First-principles data

1. Ta$_9$VGe$_6$ [Amm2, no. 38], neutral Ta on the Ge site (site 1 of 4), 32-atom supercell: DFT (r2SCAN) avg. 1NN radial relaxation around the defect (+ outward, − inward) 0.006 Å, maximum atomic displacement in the host lattice 0.185 Å
2. Hf4SnC2As [P-6m2], neutral As vacancy, 32-atom cell: DFT (r2SCAN) avg. 1NN radial relaxation around the defect (+ outward, − inward) -0.016 Å, maximum atomic displacement in the host lattice 0.052 Å